At the MACE-MPA-0 (machine-learned potential) level, Cr2Ru3Rh3Cd4 (Pmmm) shows a formation energy from the elements of 0.11 eV/atom.
At the GGA-PBEsol level, AgF₂H (R3̄m) shows a mass density of 4.413 g/cm³, an average nearest-neighbor distance of 1.470 angstrom, a cell parameter a of 3.691 angstrom, a lattice parameter c of 14.05 angstrom and a mean Ag-site bond distance (CN = 6) of 2.444 angstrom.